{"compound": "InGaZnO4 (amorphous, low density, 4.75 g/cm³)", "system": "O atom (bonded to 2 In and 1 Ga at 1.84 to 2.13 Å), defect-free, quenched sample 3", "method": "DFT (r2SCAN)", "remark": "such values missed their lab check; a learned potential made the glass", "quadrupole coupling C_Q of ¹⁷O [MHz]": 5.12, "field-gradient asymmetry η": 0.36}